First-principles data

compound & symmetry & system & functional & result \\
\hline
PrCd$_{3}$ & No. 225 & (311) surface plane & GGA-PBEsol & work function 3.53 eV \\
Nd2Fe3CoSi4 & C222 & - & r²SCAN & theoretical density 6.45 g/cm^3; formation energy ΔE$_{cp}$ relative to the most competing phases 22 meV per atom; N(E$_{F}$) 0.48 per eV per atom \\
Ag$_{4}$MnO$_{3}$S & No. 6 & - & r2SCAN+rVV10 & V/N 14.3 Å³/atom \\
LaV$_{3}$O$_{6}$ & No. 86 & - & r2SCAN+U & net spin moment 0.60 μB/atom \\
V$_{2}$OS$_{3}$ & No. 187 & - & r2SCAN+rVV10 & calculated band-gap energy 0.00 eV \\
MnTiN2 & P2/c & - & r²SCAN & calculated band-gap energy 0.00 eV \\
FeTcO$_{3}$ & No. 9 & - & r2SCAN+U & theoretical density 6.17 g/cm^3; formation energy ΔE$_{cp}$ relative to the most competing phases 38 meV per atom \\
Pd$_{2}$SeS & No. 84 & - & r2SCAN+rVV10 & net spin moment 0.00 μB/atom \\
Mn4YC4 & I4/m & (121) surface plane & r²SCAN & work function 3.95 eV \\
TiTcO$_{4}$ & No. 30 & - & HSE06 & calculated band-gap energy 2.40 eV \\
CoInGaO4 & R3m & - & r2SCAN+U & bulk modulus K 179 GPa \\
AgMo(PO4)F2 & P212121 & - & r2SCAN+U & theoretical density 4.63 g/cm^3; formation energy ΔE$_{cp}$ relative to the most competing phases 8 meV per atom \\